According to rev-vdW-DF2 with HSE06 band edges, an interstitial phosphorus atom in alpha-SnO (atoms exchanged with reservoirs of the pure elements) (remark: an unsure finite-size correction; a lower state may be missing; not checked against measurements) has a formation energy with Fermi level in mid gap of 2.41 eV and a most stable charge with Fermi level in mid gap of -1 e. At the r²SCAN with HSE06 band edges level, a lead dopant on a lanthanum site in hexagonal La2O3 (P-3m1) (atoms exchanged with reservoirs of the pure elements) (remark: not checked against measurements) shows a formation energy with Fermi level in mid gap of 6.11 eV and a most stable charge with Fermi level in mid gap of -1 e. According to HSE06, an interstitial oxygen atom in c-BN (atoms exchanged with reservoirs of the pure elements) (remark: a lower state may be missing; not checked against measurements) has a formation energy with Fermi level in mid gap of 6.39 eV, a most stable charge with Fermi level in mid gap of 0.00 e, a formation energy with Fermi level at valence band top (charge +1) of 5.02 eV, a formation energy with Fermi level at valence band top (charge 0) of 6.39 eV and a formation energy with Fermi level at valence band top (charge -2) of 17.64 eV. At the rev-vdW-DF2 with HSE06 band edges level, a nitrogen dopant on a selenium site in gamma-InSe (substitutional 3a site bonded to 3 In, mean bond length at the site 2.65 Å, atoms exchanged with the pure elemental phases) (remark: not checked against measurements) shows a formation energy with Fermi level in mid gap of 2.48 eV and a most stable charge with Fermi level in mid gap of -1 e.